Calculated properties

At the r²SCAN+rVV10 level, the (101) surface plane of monoclinic Ag5S4Sb (space group Cc) shows a surface energy of 0.52 J/m^2. According to Boltzmann equation in r²SCAN+U, orthorhombic manganese(II) selenite (space group Pnma) has a coherence fraction κC/κL at 300 K (r2SCAN+U, BTE) of 12.09 % and a mode-averaged phonon linewidth normalized by frequency at 300 K in r2SCAN with a Hubbard U correction of 3.2 %. At the Boltzmann equation in PET-MAD, on a structure that the potential relaxed and DFT didn't level, cubic magnesium indate (space group Fd-3m) (temperature: 300, grain: 50) shows an average κL at 300 K (MLIP, BTE) of 24.49 W/m-K, a κL along the highest-κL direction (BTE, MLIP, 300 K) of 24.49 W/m-K, a MLIP-BTE phonon thermal conductivity at 300 K, minimised over all directions of 24.49 W/m-K, a lattice thermal conductivity anisotropy ratio κ_max/κ_min at 300 K (BTE, machine-learned potential) of 1.00, an average isotopically pure lattice thermal conductivity at 300 K (BTE, machine-learning potential) of 24.60 W/m-K and an average phonon broadening relative to mode frequency at 300 K from the BTE with a machine-learning force field of 1.21 %. At the r²SCAN level, cubic cadmium polonide (space group F-43m) shows a phonon mean-free-path at a normalised accumulated thermal conductivity of 0.5 at 300 K (Peierls–Boltzmann equation, r²SCAN) of 153.9 nm and a four-phonon scattering fraction for heat-carrying modes at 300 K from the Boltzmann transport equation with r2SCAN of 61.3 %. At the r²SCAN+rVV10 level, tetragonal CuGaS4Sn (space group I-4) shows a lattice thermal conductivity along the a axis at 300 K from the Boltzmann transport equation with r2SCAN of 8.94 W/m-K, a b-axis κl at T = 300 K obtained by solving the BTE with the r²SCAN functional of 8.94 W/m-K, a lattice thermal conductivity along the c axis at 300 K (BTE, r2SCAN) of 11.93 W/m-K, a phonon mean-free-path at a normalised accumulated thermal conductivity of 0.5 at 300 K (Peierls–Boltzmann equation, r²SCAN) of 133.7 nm, a κL (avg., isotopically pure, 300 K, r2SCAN-BTE) of 10.21 W/m-K and a four-phonon scattering fraction for heat-carrying modes at 300 K from the Boltzmann transport equation with r2SCAN of 15.8 %. At the r²SCAN+rVV10 level, the (110) surface of Cu2InBSe4 (space group I-4) shows a surface energy of 0.50 J/m^2. According to r²SCAN, monoclinic CuSc2Si2 (space group C2/m) has a formation energy of -0.74 eV/atom. According to r²SCAN+rVV10, tetragonal ordered CdTe0.2S0.8 (space group I-4) has a mean atomic volume of 26.7 A^3/atom. According to perturbation theory (r²SCAN), rhombohedral ordered CdTe0.8S0.2 (space group R3m) has a high-frequency dielectric constant used as input to AMSET of 7.3. At the GGA-PBEsol level, Mn7Pt9 (space group I4/mmm) shows an average transport spin polarization P (phonon scattering only) of 41 %, a highest spin polarisation of the phonon-limited conductivity along any direction of 45 %, a magnitude of the mean spin polarization P of the phonon-limited conductivity of 41 % and a phonon-limited resistivity along the most conductive direction at 300 K of 17.74 μΩ·cm. At the r²SCAN level, the (001) surface plane of tetragonal AgAlHg2Te4 (space group I-4) shows a surface energy of 0.26 J/m^2. According to r²SCAN, D022 niobium trialuminide (space group I4/mmm) has a formation energy of -0.48 eV/atom. At the r²SCAN+U level, orthorhombic Co3O20P6 (space group C2221) shows a mean atomic volume of 14.0 A^3/atom. According to Boltzmann equation in r²SCAN, orthorhombic ordered Mg0.4Cd0.2Zn0.4S (space group Cmc21) (temperature: 300, grain: 20) has a direction-averaged lattice contribution to the thermal conductivity at 300 K from Boltzmann transport theory at the r2SCAN level of 7.66 W/m-K, a minimum principal component of κph(300 K) from the BTE at the r²SCAN level of 6.23 W/m-K, a κL anisotropy (max/min) at 300 K from the r²SCAN phonon BTE of 1.48, an average phonon broadening relative to mode frequency at 300 K from the BTE with the r2SCAN functional of 1.13 %, a proportion of κL due to wave-like phonon tunnelling at 300 K (Boltzmann equation, r2SCAN) of 2.29 % and an isotropically averaged lattice contribution to the thermal conductivity for a crystallite size of 20 nm at 300 K (DFT, r2SCAN) of 1.81 W/m-K. At the Boltzmann equation in r²SCAN level, monoclinic CdCu2GeS2Te2 (space group C2) shows a proportion of κL due to wave-like phonon tunnelling at 300 K (Boltzmann equation, r2SCAN) of 2.06 %, a κL anisotropy (max/min) at 300 K from the r²SCAN phonon BTE of 1.14, a minimum principal component of κph(300 K) from the BTE at the r²SCAN level of 3.45 W/m-K, an average phonon broadening relative to mode frequency at 300 K from the BTE with the r2SCAN functional of 2.38 % and a Tr(κL)/3 (r2SCAN, T = 300 K) of 3.75 W/m-K. According to r²SCAN, the (101) surface plane of chalcopyrite zinc tin diarsenide (space group I-42d) (remark: may be polar) has a surface energy of 0.80 J/m^2.